Crystal & Symmetry & Case & Functional & Remark & Result \\
\hline
amorphous indium gallium zinc oxide with an atomic ratio of In:Ga:Zn = 1:3:2 & - & Zn atom (bonded to 5 O at 1.95 to 2.26 Å), no defects, quench #6 & HSE06 on r2SCAN geometries & such values missed their lab check; a learned potential made the glass & C_Q (e²qQ/h) of ⁶⁷Zn 20.9 MHz \\
adsorbate-free monoclinic ZrO2(-111) & - & band of the rock of CH3 bonded to Si (mixed with the antisymmetric Si-C stretch of CH3 bonded to Si; the lower in wavenumber of 2 such; 2 modes per cell) at the reacting site after the step SiMe3(NMe2) → SiMe3* + NMe2*, lateral cell size 1.3 nm² & DFT-PBEsol & not checked against measurements; the product may have lower forms; rough, from few k-points & integrated IR absorption intensity per cell, summed over both in-plane polarisations 94 km/mol \\
BaTiO3 (001) & P4mm, #99 & tetragonal perovskite structure, 16.5 Å slab, relaxed in the 1×1 cell, cut between atomic planes 1.97 Å apart, with O outermost on one side and Ba on the other, on the side cut with O outermost, for the Ti atom 0.17 Å below the outermost atom & DFT (r2SCAN) & in r2SCAN the structure is unstable, or nearly so, even before it's strained; may depend on the slab's thickness & outward displacement from the ideal bulk position -0.08 Å; in-plane displacement from the bulk position 0.08 Å; Bader charge 2.25 e; closest Ti-O contact 1.845 Å \\
ScF3(100) at its fivefold site & - & reaction Sc* + 3 F* + 3 CH3SH(g) → Sc vacancy + Sc(SCH3)3(g) + 3 HF(g) at a top Sc atom (originally bonded to 5 F), lateral cell area of 1.62 nm² & HSE06-D3(BJ)//r2SCAN+rVV10 & r2SCAN+rVV10 missed its lab check on which materials etch; includes a rearrangement of the surface; the vacancy's form may be peculiar to r2SCAN+rVV10 & overall reaction energy per atom removed 8.43 eV \\
gaseous ScH(tBu)2 & - & name: bis(tert-butyl)hydridoscandium & binary-encounter-Bethe (BEB) theory on Hartree-Fock orbitals with an ωB97M-V threshold & not checked against measurements & total electron ionization cross section at 50 eV 24.7 Å²; total electron ionization cross section at 70 eV 26.0 Å²; total electron ionization cross section at 100 eV 25.2 Å²; total electron ionization cross section at 200 eV 19.8 Å²; total electron ionization cross section at 500 eV 11.5 Å²; total electron ionization cross section at 1000 eV 6.96 Å² \\
C & Fd-3m, #227 & Mg–vacancy pair (V_{C}–Mg_{C}), lowest-energy configuration for each charge state & DD-r2SCAN & the spin is unsure & charge-state transition level (−/2−) referenced to the VBM 3.30 eV; pressure coefficient of the (-1/-2) transition level relative to the valence band maximum 1 meV/GPa; ∂(E_CBM − ε(-1/-2))/∂P 4 meV/GPa \\
HfB2 & P6/mmm & Zn migration by the vacancy mechanism, on Hf's site, paired with a vacancy of Hf & optB86b-vdW on r2SCAN geometries & not checked against measurements; an upper bound; activation energies built on it missed their lab check & E_m in the (001) plane 4.83 eV; upper limit on the migration energy for diffusion in all three dimensions 8.86 eV; maximum saddle-point energy of the dopant-moving jumps, with the lowest dopant–vacancy pair as zero 0.05 eV \\
the aqueous equilibrium [Ge(OH)4] + C6H6O ⇌ [Ge(C6H5O)(OH)3(H2O)] & - & ligand, in any protonation state: phenolate & DLPNO-CCSD(T)/CBS//B3LYP-D4 plus ωB97M-V/SMD solvation with no outer waters & not checked against measurements, and ωB97M-V/SMD's mean absolute error on binding constants is 9.3 log units & log K at 25 °C -8.1 \\
bare amorphous HfO2 & - & ligand transfer O* + CF4 → O-CF3* + F*, which hands F to a top Hf atom (originally bonded to 5 O), 1.19 nm² cell & transition-state theory on ωB97M-V//r2SCAN+rVV10 & not checked against measurements; a lower path may exist; one patch of a glass that a learned potential made & log10 of the reaction rate per free site (s⁻¹) from the gas at 1 Torr and 150 °C -15.0; log10 of the reaction rate per free site (s⁻¹) from the gas at 1 Torr and 250 °C -11.7; log10 of the reaction rate per free site (s⁻¹) from the gas at 1 Torr and 350 °C -9.5; lg(k/s⁻¹) at 150 °C, reactant already adsorbed -9.8; lg(k/s⁻¹) at 250 °C, reactant already adsorbed -5.6; lg(k/s⁻¹) at 350 °C, reactant already adsorbed -2.7 \\
undercoordinated Si atom with a dangling bond and bonds to one O and two Si near the dielectric-semiconductor interface in model 2 of the HfO2/SiO2/Si(001) stack & - & 0.5 Å into the Si from interface 1, the upper (001) face of Si against SiO2, total charge 0, reaction: Si• + NH3 → Si-NH2 + H & RPBE & one path at one site in one model; the bonds that change differ from those named; the released atom ends up bonded, not free; not checked against measurements & barrier height for the reverse reaction 1.18 eV \\
beta-Ga2O3 & C2/m & Zn on Ga's site next to a vacancy of O, charge 0, spin 1/2, on the O site with 3 Ga at a mean 1.91 Å and the Ga site with 6 O at a mean 2.00 Å, about C1 symmetry, nucleus: O with 3 Ga at 1.88 to 2.03 Å and 1 Zn at 2.16 Å, 4.27 Å from the atom with the most spin & PBEsol on HSE06 geometries & this charge is never the stable one & isotropic ¹⁷O hyperfine constant A_iso -23.8 MHz; uniaxial hyperfine constant b of the oxygen-17 nucleus (A∥ = a + 2b) -1.53 MHz; ¹⁷O quadrupole coupling constant -3.11 MHz; net unpaired spin inside the atomic Voronoi polyhedron 0.013 electrons \\
wurtzite AlN & P63mc, #186 & defect pair of a N interstitial and Zr on the Al site (N_{i}–Zr_{Al}), lowest-energy configuration for each charge state & hybrid DFT (HSE06) & it may have changed its form; not checked against measurements & (+1/0) charge transition level above the VBM at -1.5% hydrostatic volume change 1.852 eV; ε(+1/0) − E_VBM at -2% biaxial (001) strain 2.121 eV \\
transition state of the gas-phase ligand exchange Ir(hfac)(CO)2 + Zn(C2H5)2 → Ir(C2H5)(CO)2 + Zn(C2H5)(hfac) & - & singlet path; hfac: hexafluoroacetylacetonate & ωB97X-D3(BJ) & - & bond-breaking Ir···O distance 2.07 Å; Mayer bond index of the breaking Ir···O bond 0.67; bond-breaking Zn···C distance 2.04 Å; Mayer bond index of the breaking Zn···C bond 0.81; Ir···C separation in the nascent bond 2.69 Å; Mayer bond index for the forming Ir-C bond 0.15 \\
TaC & Fm-3m, #225 & Nb on the Ta site (Nb_{Ta}) & PBEsol on r2SCAN geometries & not checked against measurements & solution energy of Nb relative to bulk Nb and bulk Ta 0.07 eV \\
NH2/NH-terminated β-Si3N4(10-10) (4.5 NH2/nm², 4.5 NH/nm²) & - & etch step (*N)3SiF + HCl(g) → (*N)2SiClF + *NH (HCl breaking the Si-N back bond), periodic slab with a lateral area of 1.32 nm² & r2SCAN+rVV10 & - & zero-point energy correction to the TS energy with respect to the isolated reactants 0.12 eV; ZPE correction to ΔE_rxn (product relative to separated reactants) 0.14 eV \\
complexation reaction [Cu(C6H4N3)(H2O)] + C6H4N3⁻ → [Cu(C6H4N3)2]⁻ + H2O in water & - & ligand, in any protonation state: benzotriazole & ωB97M-V/SMD//B3LYP-D4 with 12 explicit outer waters & this method missed its lab check; the method's mean absolute error on like measurements is 2.5 log units & common logarithm of the equilibrium binding constant at 25 °C 7.1; standard reaction Gibbs energy at 25 °C -40.2 kJ mol⁻¹ \\
initially clean Cu(100) after adsorption of 3.9 F atoms per nm² & - & removal of one surface atom as Cu(g), lateral cell area of 1.01 nm² & r2SCAN+rVV10 & not checked against measurements; an upper bound & removal energy at the easiest site found, with any ligands taken from the surface 4.23 eV \\
MoI4 adsorbed on Si-terminated tetragonal MoSi2(112) precovered with 6.5 CH3 per nm² & - & 1.24 nm² cell & RPBE//rev-vdW-DF2 & the same calculation in rev-vdW-DF2 missed its lab check on clean surfaces; the surface itself rearranges; an adsorbed state may be short-lived; it may split as it lands; the layer has a lower arrangement that the search missed; may include a further rebuilding of the surface; it binds differently on the clean surface & change in adsorption energy relative to the clean surface (positive = weaker binding) 1.84 eV \\
SiH3N(CH3)2_ad on the NiSi(111) facet terminated by both Ni and Si and already bearing Cl adatoms at an areal density of 6.9 nm⁻² & - & simulation cell of 1.16 nm² in the surface plane & optB88-vdW//rev-vdW-DF2 & the same calculation in rev-vdW-DF2 missed its lab check on clean surfaces; an adsorbed state may be short-lived; it may split as it lands & change in adsorption energy relative to the clean surface (positive = weaker binding) 0.43 eV \\
Al3Sc & Pm-3m, #221 & fluorine atoms inserted at random interstitial positions, 2.9 defects per 100 lattice sites & DFT-PBEsol & the interstitials may not be on their most stable site & d_min(F–F) 3.97 Å; minimum interatomic distance r_min for F-Sc pairs 2.32 Å; minimum interatomic distance r_min for F-Al pairs 1.84 Å; d_min(Sc–Sc) 4.01 Å; minimum interatomic distance r_min for Sc-Al pairs 2.73 Å; d_min(Al–Al) 2.60 Å \\
non-crystalline In-Zn oxide of metal composition In:Zn = 2:1 & - & O atom (bonded to 2 In and 2 Zn; 2.84 Å from the defect) at interstitial H (charge +1; as a hydroxyl; nearest metals Zn at 2.4 Å, In at 2.5 Å, In at 2.6 Å, In at 2.7 Å and Zn at 2.8 Å) & DFT (r2SCAN) & not checked against measurements; a learned potential made the glass; without the cell's charged background, about 0.2 eV higher per unit of positive charge; with the core hole its sign may differ & initial-state O 1s core-level binding energy shift relative to the O average in the defect-free film 0.17 eV; ΔE_B(O 1s, initial state) with respect to the same site in the defect-free cell 0.10 eV \\
Ta & Im-3m, #229 & one nitrogen atom captured by a single vacancy, equilibrated vacancies, P_N2 = 1 bar, provided no compound phase forms & DFT (r2SCAN) & not checked against measurements; beyond the dilute limit, so only a formal value & log10 of the nitrogen solubility (atoms per host atom) at 100 °C -0.7; log10 of the nitrogen solubility (atoms per host atom) at 400 °C -1.8 \\
Ge-Si bond breaking by OH⁻(aq) in SiGe modeled as a GeH2(SiH3)-SiH3 cluster & - & direct reaction in 1 M etchant without forming an adduct, 2 extra explicit solvent waters & r2SCAN-D4/SMD//B3LYP-D4 & this method missed its lab check; the change with temperature is unreliable; ωB97M-V's barriers for Ge and SiGe are far above those from measured etch rates & per-bond log10 TST rate (rate in s⁻¹) for 1 M etchant at T = 80 °C -3.6 \\
alpha-Al2O3 & R-3c, #167 & defect pair of N on the O site and Ga on the Al site (N_{O}–Ga_{Al}), defect charge +2, electron spin 1/2, point symmetry ~C1 & DD-PBE0 on HSE06 geometries & - & total spin population on the Al atoms 0.02 electrons; total spin population on the Ga atoms 0.00 electrons; total spin population on the N atoms 0.75 electrons; total spin population on the O atoms 0.23 electrons \\
zinc blende GaAs & - & Sn on the As site (Sn_{As}), charge 0, spin 1/2, about C1 symmetry, nucleus: As with 4 Ga at 2.44 to 2.46 Å, 4.06 Å from the atom with the most spin & r2SCAN on HSE06 geometries & probably depends on the cell's size; sensitive to the k-mesh & ⁷⁵As NQCC 12.7 MHz; net unpaired spin inside the atomic Voronoi polyhedron 0.043 electrons \\
extra Ga atom at an interstitial site near the amorphous Al2O3/amorphous InGaZn4O7 interface & - & 1.0 Å into the amorphous InGaZn4O7 from interface 1, bonded to 5 O at charge +3, bonded to 3 O + 1 Zn at charge +1, Fermi level at the VBM of amorphous InGaZn4O7, against α-Ga & hybrid DFT (HSE06) & one site in one model; includes a wider rearrangement of the stack; the defect moves or rebonds away from this site; a hybrid's energy for a metal is a doubtful reference; not checked against measurements & formation energy (q = +3) -7.80 eV; formation energy (q = +2) -4.03 eV; formation energy (q = +1) -1.99 eV \\
solvated intermediate in oxidation of the Si-Si bond of cluster SiH(OH)2-SiH3 (Si model) by ClO⁻ in aqueous solution & - & 3 further explicit waters, etchant at 1 mol/L, multistep oxidation; at this point: adduct & B3LYP-D4/C-PCM & - & internuclear distance of the scissile Si–Si bond to the leaving group 2.381 Å \\
bare Rh(111) & - & Ti atom (bonded to 4 I, and to 4 Rh of the surface) of intact adsorbed TiI4, coverage 1.01 per nm² & r2SCAN on r2SCAN+rVV10 geometries & partly dissociated, with a bond stretched by over 18%; at best metastable, as a reacted form is lower & Bader atomic charge q(Ti) in the electronic ground state 1.40 e; Ti Bader charge (core-hole state, incl. hole charge) 1.05 e; Bader electrons gained by the adsorbate upon core-hole creation (overestimates the charge transfer) 1.23 \\
NH2NH adsorbed on ethylbenzene-precovered Ru(10-15) (1.8 PhEt/nm²) & - & 1.69 nm² cell, PhEt: ethylbenzene & rev-vdW-DF2 & - & q_Bader(ads) -0.35 e; ΔΦ_ads -0.28 eV; largest harmonic frequency of the adsorbed species 3346 1/cm \\
CHCHCCCHCHC(ads) on Ir(100) & - & - & optB88-vdW//rev-vdW-DF2 & the same calculation in rev-vdW-DF2 missed its lab check & ΔE_form (ref. CH4(g) and H2(g)) 6.02 eV \\
diamond cubic Si & - & Ca interstitial (Ca_{i}), charge 0, spin 1, about C3v symmetry, nucleus: Si with 4 Si at 2.35 to 2.36 Å, 5.97 Å from the atom with the most spin, mean of 6 alike & hybrid DFT (HSE06) & probably depends on the cell's size; the isotropic part lacks core polarization & isotropic part of the ²⁹Si hyperfine tensor -10.4 MHz; silicon-29 dipolar hyperfine coupling constant (A∥ − A_iso)/2 -0.20 MHz \\
OH-terminated amorphous InGaZnO4 (6.9 OH nm⁻²) & - & surface O atom (bonded to Ga and In, and to Ta of the adsorbate; 0.6 Å below the adsorbate-free surface's top heavy atom) beside the adsorbed product of the step O-H* + O-Ta(NMe2)4* → (O)2Ta(NMe2)3* + HNMe2 (earlier: Ta(NMe2)5 binds at O-H and loses NMe2 as HNMe2), areal coverage of 0.86 per square nanometer & r2SCAN on r2SCAN+rVV10 geometries & one small patch, and a learned potential made the glass; the surface is metastable, as it has a lower form; the product may have lower forms & Bader atomic charge q(O) in the electronic ground state -1.25 e; O Bader charge (core-hole state, incl. hole charge) -0.79 e \\